{"compound": "FeSbSe", "space_group": "P2₁/c, monoclinic", "system": "(100)-oriented surface, 11.3 Å film", "method": "DFT-HSE06", "calculated energy gap [eV]": 0.9}
{"compound": "Zr₃Ti₂Ag", "space_group": "P4/mmm, tetragonal", "method": "HISS", "calculated energy gap [eV]": 0.0}